{"formula": "beta-Si3N4", "sg": "P63/m", "case": "Tc on Si's site, charge +1, spin 1, about Cs symmetry", "xc": "r2SCAN on HSE06 geometries", "net spin on all the N atoms [electrons]": 0.56, "net spin on all the Si atoms [electrons]": 0.10, "net spin on all the Tc atoms [electrons]": 1.34}